Computed values

MS0 run on In2Ga7BN10 (P1, #1) finished: hole effective mass (harmonic mean over directions) = 0.364 m_0